Formula & Theory & Remark & Upper-terrace diffusion barrier (hopping) [eV] & Energy barrier for hops parallel to the step, at its lower edge [eV] & Step-descent barrier by exchange, from the upper step edge [eV] & Additional step-edge barrier for exchange descent, taken as descent saddle energy minus terrace saddle energy [eV] \\
\hline
lone Zr adatom at a square-microfaceted A step on Pt(111) & r2SCAN+rVV10 & this method missed its lab check on barriers; the adatom is metastable, as it's lower once it enters or rearranges the surface; the slab's magnetism may be an artefact & 0.138 & 0.716 & 0.046 & -0.012 \\